Within r2SCAN+U, Mg$_{2}$NiTa$_{2}$O$_{8}$ in C2/c is found to have a calculated energy band gap of 3.83 eV.
HfCoAs in F-43m was studied in HSE, where its calculated energy band gap equals 1.80 eV.
Ba(BF4)(PF6) in P-62m was studied in HSE, where its calculated energy band gap equals 10.01 eV.
Ba3CaIrO6 in R-3c was studied in HSE, where its calculated energy band gap equals 1.41 eV.